DFT results

Within PBEsol, Ba3FeRuO8 [R3m] (remark: doubtful: the cell and its end members may not have kept one structure) is found to have a mixing energy relative to Ba$_3$Fe$_2$O$_8$ and Ba$_3$Ru$_2$O$_8$ in the R$\bar{3}$m structure of -5.506 meV/atom.